First-principles data

Ga3AlP4 [Cm], biaxially strained by +3% in the (001) plane, cell otherwise fixed | GFN1-xTB (tight binding) | energy relative to the unstrained cell 18.79 meV/atom | mean in-plane stress, positive in tension 4.218 GPa
Ga2AsBi [P3m1], under uniaxial strain of +1% in the [1-100] direction | PBE | energy relative to the unstrained cell 0.462 meV/atom | uniaxial stress, positive in tension 0.553 GPa
nitinol [P4/nmm], under biaxial strain of +2% in the (001) plane | PET-OMAD-S (machine-learned potential) | energy relative to the unstrained cell 6.682 meV/atom | mean in-plane stress, positive in tension 3.998 GPa
Sc2GaAlN4 [P3m1], under biaxial strain of -1% in the (0001) plane | PET-OMAD-S+D3(BJ) (machine-learned potential) | energy relative to the unstrained cell 1.847 meV/atom | mean in-plane stress, positive in tension -2.472 GPa